Computed values

bare MgO(100), surface Mg atom (bonded to 5 O, and to F of the adsorbate; level with the adsorbate-free surface's top heavy atom; one of 2 alike) beside intact adsorbed BF3, coverage 0.71 per nm² by r2SCAN+rVV10 → shortest Mg–O bond 2.01 Å, length of the longest magnesium–oxygen bond 2.25 Å, substrate–adsorbate bond distance d(Mg–F) 2.06 Å